BaNb2Te4 (Pmm2, orthorhombic) / an independent-particle absorption spectrum (r2SCAN+rVV10, shifted to G0W0's gap) (remark: on G0W0's gap) / α(1064 nm): 10.39 per μm / birefringence at a wavelength of 1064 nm: 1.348 / RI at 1064 nm: 4.38